Simulation summary

Q: What does DFT-PBEsol give for a (11-20) film of ZrTa2WC4 (~8 Å thick, outermost Ta replaced by V)?
A: The average distance from each atom to its closest neighbor is 2.075 Å, the separation of the outermost nuclei along the surface normal is 6.380 Å and the shortest interatomic distance between a substituted site and the remainder of the film is 1.906 Å.

Task: estimate the DFT-r2SCAN result for the (010) surface of orthorhombic AuAl [Pnma] (3.5 Å thick film).
Answer: average distance from each atom to its closest neighbor 2.469 Å, extent of the slab's atomic coordinates along the surface normal 1.413 Å and minimum interatomic distance 2.469 Å

Q: What does DFT-HSE06 give for the (001) surface of monoclinic CsAlSe2 [C2/c] (16.6 Å thick film)?
A: The average distance from each atom to its closest neighbor is 2.702 Å, the extent of the slab's atomic coordinates along the surface normal is 15.64 Å and the minimum interatomic distance is 2.213 Å.

Q: What does DFT-r2SCAN give for the (100) surface of orthorhombic CsCu5Se3 [Pmma] (9.9 Å thick film)?
A: The average distance from each atom to its closest neighbor is 2.491 Å, the extent of the slab's atomic coordinates along the surface normal is 9.194 Å and the minimum interatomic distance is 2.273 Å.

Task: estimate the DFT-HSE06 result for the (11-20) surface of InAl3N4 [R3m] (4.8 Å film).
Answer: average distance from each atom to its closest neighbor 1.851 Å, extent of the slab's atomic coordinates along the surface normal 3.667 Å and minimum interatomic distance 1.780 Å

Task: estimate the DFT-r2SCAN result for the (111) surface of cubic Rb2OsF6 [Fm-3m] (14.9 Å thick film).
Answer: average distance from each atom to its closest neighbor 2.181 Å, extent of the slab's atomic coordinates along the surface normal 12.11 Å and minimum interatomic distance 1.946 Å

Q: What does DFT-r2SCAN give for the (11-20) surface of Mo3Co2NiSi3 [P3m1] (3.8 Å film)?
A: The average distance from each atom to its closest neighbor is 2.262 Å, the extent of the slab's atomic coordinates along the surface normal is 3.752 Å and the minimum interatomic distance is 2.136 Å.

Q: What does DFT-r2SCAN give for the (10-10) surface of trigonal LiGaPb2O6 [P-31m] (9.3 Å thick film)?
A: The average distance from each atom to its closest neighbor is 1.934 Å, the extent of the slab's atomic coordinates along the surface normal is 8.529 Å and the minimum interatomic distance is 1.882 Å.

Task: estimate the DFT-PBEsol result for a (001) film of La5P4As (about 11 Å thick ({110} on the underlying cubic axes), with Nd for the outermost La).
Answer: average distance from each atom to its closest neighbor 2.880 Å, separation of the outermost nuclei along the surface normal 8.301 Å and shortest interatomic distance between a substituted site and the remainder of the film 2.824 Å

Q: What does DFT-HSE06 give for the (10-10) surface of MgZnSSe [P63mc] (10.4 Å film)?
A: The average distance from each atom to its closest neighbor is 2.359 Å, the extent of the slab's atomic coordinates along the surface normal is 9.666 Å and the minimum interatomic distance is 2.180 Å.

Q: What does DFT-r2SCAN give for the (111) surface of Cu3Au-type PtCu3 (8.5 Å thick film)?
A: The average distance from each atom to its closest neighbor is 2.574 Å, the extent of the slab's atomic coordinates along the surface normal is 6.364 Å and the minimum interatomic distance is 2.561 Å.

Q: What does DFT-r2SCAN give for the (11-20) surface of Sc4InSnC2 [P-6m2] (6.6 Å film)?
A: The average distance from each atom to its closest neighbor is 2.371 Å, the extent of the slab's atomic coordinates along the surface normal is 4.842 Å and the minimum interatomic distance is 2.125 Å.

Task: estimate the DFT-r2SCAN result for the (010) surface of monoclinic Pd5Se [C2/m] (8.7 Å thick film).
Answer: average distance from each atom to its closest neighbor 2.525 Å, extent of the slab's atomic coordinates along the surface normal 6.713 Å and minimum interatomic distance 2.449 Å

Q: What does DFT-HSE06 give for the (010) surface of monoclinic La2ScTiO6 [P2_1/c] (5.7 Å thick film)?
A: The average distance from each atom to its closest neighbor is 2.036 Å, the extent of the slab's atomic coordinates along the surface normal is 4.762 Å and the minimum interatomic distance is 1.854 Å.

Task: estimate the DFT-PBEsol result for the (110) surface of monoclinic La2YCu3O6 [C2/m] (7.2 Å thick film).
Answer: average distance from each atom to its closest neighbor 1.900 Å, extent of the slab's atomic coordinates along the surface normal 6.264 Å and minimum interatomic distance 1.778 Å

Q: What does DFT-r2SCAN give for the (001) surface of orthorhombic Ti3VC3 [Cmcm] (8.6 Å thick film)?
A: The average distance from each atom to its closest neighbor is 2.020 Å, the extent of the slab's atomic coordinates along the surface normal is 6.746 Å and the minimum interatomic distance is 1.934 Å.

Task: estimate the DFT-HSE06 result for the (010) surface of monoclinic Ga2Ge2O7 [C2/m] (12.8 Å thick film).
Answer: average distance from each atom to its closest neighbor 1.778 Å, extent of the slab's atomic coordinates along the surface normal 11.64 Å and minimum interatomic distance 1.721 Å

Task: estimate the DFT-PBEsol result for a (110) film of Ta5W4Ru (about 9 Å thick, with Cu for the outermost Ru).
Answer: average distance from each atom to its closest neighbor 2.685 Å, separation of the outermost nuclei along the surface normal 6.740 Å and shortest interatomic distance between a substituted site and the remainder of the film 2.640 Å

Q: What does DFT-r2SCAN give for the (110) surface of Sc4WRu5 [P4/mmm] (8.9 Å film)?
A: The average distance from each atom to its closest neighbor is 2.648 Å, the extent of the slab's atomic coordinates along the surface normal is 6.976 Å and the minimum interatomic distance is 2.476 Å.

Task: estimate the DFT-r2SCAN result for the (001) surface of fcc Al (8.0 Å thick film).
Answer: average distance from each atom to its closest neighbor 2.821 Å, extent of the slab's atomic coordinates along the surface normal 6.025 Å and minimum interatomic distance 2.821 Å

Task: estimate the DFT-PBEsol result for a (11-20) film of Pt2PdTe6 (t_film ≈ 10 Å, surface ∥ parent {10-10}_hex, S replacing the outermost Te).
Answer: average distance from each atom to its closest neighbor 2.551 Å, separation of the outermost nuclei along the surface normal 8.245 Å and shortest interatomic distance between a substituted site and the remainder of the film 2.422 Å

Task: estimate the DFT-r2SCAN result for the (11-20) surface of LaYSeS [R3m] (12.1 Å film).
Answer: average distance from each atom to its closest neighbor 2.769 Å, extent of the slab's atomic coordinates along the surface normal 10.46 Å and minimum interatomic distance 2.599 Å

Task: estimate the DFT-r2SCAN result for the (100) surface of orthorhombic Ca3Rh [Pnma] (7.6 Å thick film).
Answer: average distance from each atom to its closest neighbor 2.927 Å, extent of the slab's atomic coordinates along the surface normal 5.899 Å and minimum interatomic distance 2.745 Å

Q: What does DFT-r2SCAN give for the (110) surface of ZrSnS4 [Imma] (5.1 Å film)?
A: The average distance from each atom to its closest neighbor is 2.394 Å, the extent of the slab's atomic coordinates along the surface normal is 3.563 Å and the minimum interatomic distance is 2.357 Å.

Q: What does DFT-PBEsol give for a (0001) film of HfSi2 (about 11 Å thick, with Nb for the outermost Hf)?
A: The average distance from each atom to its closest neighbor is 2.581 Å, the separation of the outermost nuclei along the surface normal is 8.951 Å and the shortest interatomic distance between a substituted site and the remainder of the film is 2.558 Å.

Task: estimate the DFT-HSE06 result for the (10-11) surface of trigonal SrMn2F6 [P-31m] (7.0 Å thick film).
Answer: average distance from each atom to its closest neighbor 2.095 Å, extent of the slab's atomic coordinates along the surface normal 5.831 Å and minimum interatomic distance 2.001 Å

Q: What does DFT-PBEsol give for the (111) surface of cubic Fe3Ge [Pm-3m] (6.2 Å thick film)?
A: The average distance from each atom to its closest neighbor is 2.499 Å, the extent of the slab's atomic coordinates along the surface normal is 4.525 Å and the minimum interatomic distance is 2.486 Å.

Q: What does DFT-r2SCAN give for the (11-20) surface of TaMoN2 [P-6m2] (4.3 Å film)?
A: The average distance from each atom to its closest neighbor is 2.086 Å, the extent of the slab's atomic coordinates along the surface normal is 2.817 Å and the minimum interatomic distance is 2.043 Å.

Task: estimate the DFT-r2SCAN result for the (100) surface of orthorhombic BaCaGe [Pnma] (4.2 Å thick film).
Answer: average distance from each atom to its closest neighbor 3.181 Å, extent of the slab's atomic coordinates along the surface normal 3.074 Å and minimum interatomic distance 3.070 Å

Q: What does DFT-HSE06 give for the (001) surface of IrAsTe [P213] (15.4 Å film)?
A: The average distance from each atom to its closest neighbor is 2.496 Å, the extent of the slab's atomic coordinates along the surface normal is 13.91 Å and the minimum interatomic distance is 2.382 Å.

Task: estimate the DFT-r2SCAN result for the (100) surface of tetragonal BaLaFeO4 [I4mm] (7.5 Å thick film).
Answer: average distance from each atom to its closest neighbor 2.117 Å, extent of the slab's atomic coordinates along the surface normal 6.336 Å and minimum interatomic distance 1.876 Å

Task: estimate the DFT-PBEsol result for a (001) film of Nb2Co7 (~12 Å thick, outermost Co replaced by Ru).
Answer: average distance from each atom to its closest neighbor 2.410 Å, separation of the outermost nuclei along the surface normal 10.11 Å and shortest interatomic distance between a substituted site and the remainder of the film 2.485 Å